formula	space group	case	method	remark	formation energy with Fermi level in mid gap [eV]
columbite-type magnesium metavanadate	-	Al at the Mg position, growth conditions most conducive to defect formation	r2SCAN with HSE06 band edges	further charges may be stable	-0.20
Ba2Ga6O11	Pnnm	F on O's site, site 8h at 0.18 0.55 0.16, in the growth that favours it most	r2SCAN with HSE06 band edges	-	0.02